Task: estimate the r²SCAN+rVV10 result for K2NiF4-type Sr2TiO4(001) covered by AgMg(110).
Answer: vertical distance across the interface 2.61 angstrom

Task: estimate the r²SCAN+rVV10 result for Rh(111) on LiF(110) (rock salt structure).
Answer: vertical distance across the interface 2.41 angstrom

Task: estimate the r²SCAN+rVV10 result for ζ-Fe2N-type Mo2C(101) covered by Pb(001).
Answer: vertical distance across the interface 1.90 angstrom

Task: estimate the r²SCAN+rVV10 result for Sn-terminated 211 MAX-type Zr2SnC(0001) covered by Ni(111).
Answer: vertical distance across the interface 2.17 angstrom

Q: What does r²SCAN+rVV10 give for TaN(110) (rock salt type) covered by AgMg(110)?
A: The vertical distance across the interface is 2.30 angstrom.

Task: estimate the r²SCAN+rVV10 result for fluorite-type ThO2(110) covered by Rh(111).
Answer: vertical distance across the interface 2.39 angstrom

Task: estimate the r²SCAN+rVV10 result for B-terminated CuAl2-type W2B(001) covered by Ru(0001).
Answer: vertical distance across the interface 1.59 angstrom

Q: What does r²SCAN+rVV10 give for zircon-type ZrSiO4(101) covered by Pd(001)?
A: The vertical distance across the interface is 2.09 angstrom.

Task: estimate the r²SCAN+rVV10 result for spinel-type ZnGa2O4(001) covered by Ni(111).
Answer: vertical distance across the interface 1.68 angstrom

Task: estimate the r²SCAN+rVV10 result for Mo(110) on CdF2(110) (fluorite structure).
Answer: vertical distance across the interface 1.43 angstrom

Task: estimate the r²SCAN+rVV10 result for Rh(111) on CaMoO4(112) (scheelite structure).
Answer: vertical distance across the interface 1.54 angstrom

Q: What does r²SCAN+rVV10 give for WC-terminated ζ-Fe2N-type W2C(110) covered by Pt(111)?
A: The vertical distance across the interface is 1.56 angstrom.

Task: estimate the r²SCAN+rVV10 result for Ta(110) on Ti-ended PbTiO3(100) (tetragonal perovskite structure).
Answer: vertical distance across the interface 1.63 angstrom

Q: What does r²SCAN+rVV10 give for ZrO2(101) (tetragonal zirconia type) covered by Re(0001)?
A: The vertical distance across the interface is 1.64 angstrom.

Q: What does r²SCAN+rVV10 give for ZrO2(111) (baddeleyite type) covered by W(110)?
A: The vertical distance across the interface is 1.54 angstrom.

Q: What does r²SCAN+rVV10 give for β-YF3-type YF3(111) covered by TiAl(101)?
A: The vertical distance across the interface is 1.74 angstrom.